Q: What does r²SCAN+D3(BJ) give for monoclinic SSeW (space group Pm)?
A: The orientationally averaged effective hole mass (harmonic average) is 0.747 m₀.

Q: What does rVV10 give for a nanosheet of orthorhombic ordered GaTe₀.₅Se₀.₅ (space group Pnma) (1-layer slab)?
A: The orientationally averaged effective hole mass (harmonic average) is 2.097 m₀.

Task: estimate the DFT-r2SCAN result for monoclinic ClCuIn₂Se₃ (space group Cm) (remark: doubtful).
Answer: orientationally averaged effective hole mass (harmonic average) 1.099 m₀

Q: What does DFT-r2SCAN give for orthorhombic CdSe₂Tl₂ (space group Pbam)?
A: The orientationally averaged effective hole mass (harmonic average) is 0.949 m₀, the shear modulus (VRH average) is 5.29 GPa, the E_Hill is 14.14 GPa, the Hill-averaged Poisson ratio is 0.338, the aggregate compressional wave velocity V_P is 1.715 km/s and the polycrystalline transverse sound velocity is 0.849 km/s.

Q: What does BEEF-vdW give for trigonal O₈SiTi₃ (space group P3m1)?
A: The orientationally averaged effective hole mass (harmonic average) is 1.831 m₀.

Q: What does DFT-PBEsol give for monoclinic Pb₃Se₂SnTe₂ (space group Cm) (remark: doubtful: the gap is so narrow that the bands may be inverted)?
A: The orientationally averaged effective hole mass (harmonic average) is 0.083 m₀.

Q: What does DFT-r2SCAN give for trigonal IMgO₆Tl (space group P312) (remark: doubtful)?
A: The orientationally averaged effective hole mass (harmonic average) is 3.644 m₀.

Q: What does AM05 give for CsRbPdH4 (space group I-4m2)?
A: The orientationally averaged effective hole mass (harmonic average) is 6.924 m₀, the shear modulus (VRH average) is 5.22 GPa, the E_Hill is 13.62 GPa, the highest Γ-point phonon frequency of the simulation cell is 1856 cm⁻¹, the mixing energy relative to Rb₂PdH₄ and Cs₂PdH₄ in the I4/mmm structure is 5.306 meV/atom and the Hill-averaged Poisson ratio is 0.305.

Task: estimate the r²SCAN+D3(BJ)-ATM+SOC result for a sheet of W2S3Te (space group P2/m) (1 layer).
Answer: orientationally averaged effective hole mass (harmonic average) 0.387 m₀

Task: estimate the DFT (LDA) result for KNaLi4Ag2I8 (space group Cm).
Answer: orientationally averaged effective hole mass (harmonic average) 1.476 m₀

Task: estimate the DFT-r2SCAN result for tetragonal Cl₂F₂Fr₂Hg (space group I4/mmm).
Answer: orientationally averaged effective hole mass (harmonic average) 2.114 m₀

Task: estimate the vdW-DF-cx result for monoclinic ordered Ba₁.₅Ca₀.₅PdO₃ (space group C2) (remark: doubtful).
Answer: orientationally averaged effective hole mass (harmonic average) 2.013 m₀

Task: estimate the mBEEF result for orthorhombic ordered Cs₀.₅Rb₀.₅BrF (space group Cmcm) (remark: doubtful).
Answer: orientationally averaged effective hole mass (harmonic average) 3.038 m₀

Task: estimate the DFT-r2SCAN result for monoclinic BiGaO₃ (space group P2₁/c).
Answer: orientationally averaged effective hole mass (harmonic average) 1.799 m₀

Q: What does r²SCAN+D3(BJ) give for trigonal F₂O₆P₂Sn (space group P3̄) (remark: doubtful)?
A: The orientationally averaged effective hole mass (harmonic average) is 3.343 m₀.

Task: estimate the DFT (LDA) result for tetragonal BiBrClO₈Sb₄Y (space group I4mm).
Answer: orientationally averaged effective hole mass (harmonic average) 1.092 m₀ and mixing energy relative to Bi₂Sb₄O₈BrCl and Y₂Sb₄O₈BrCl in the I4/mmm structure 1.529 meV/atom

Task: estimate the TASK result for CaGa2SiN4 (space group I-42m).
Answer: orientationally averaged effective hole mass (harmonic average) 1.037 m₀

Task: estimate the HISS result for a nanosheet of hexagonal nickel chloride (space group P6₃mc) (3 monolayers).
Answer: orientationally averaged effective hole mass (harmonic average) 0.783 m₀ and largest local spin magnetic moment μ_spin 1.713 Bohr magnetons

Task: estimate the v2-sregTM result for Sr4As2ClBr (space group P2/m).
Answer: orientationally averaged effective hole mass (harmonic average) 0.698 m₀

Task: estimate the rev-vdW-DF2 result for Ge6TeSe3S2 (space group P1).
Answer: orientationally averaged effective hole mass (harmonic average) 0.198 m₀ and mixing energy relative to Ge₆TeSe₅ and Ge₆TeS₅ in the Cm structure 2.026 meV/atom

Q: What does rVV10 give for rhombohedral silicon carbide (space group R3m)?
A: The orientationally averaged effective hole mass (harmonic average) is 0.669 m₀.
Measurements on SiC (4H, P63mc) find a hole mass of 1 m_e (density-of-states).

Task: estimate the DFT-PBEsol result for triclinic Cl₂Rb (space group P1̄) (remark: doubtful).
Answer: orientationally averaged effective hole mass (harmonic average) 1.038 m₀

Q: What does DFT-PBEsol give for orthorhombic Ag₂CaF₈Ge (space group Cmmm) (remark: doubtful)?
A: The orientationally averaged effective hole mass (harmonic average) is 5.109 m₀.

Q: What does r²SCAN+D3(BJ) give for a sheet of AlGeTe3 (space group P-31m) (2 layers)?
A: The orientationally averaged effective hole mass (harmonic average) is 0.239 m₀.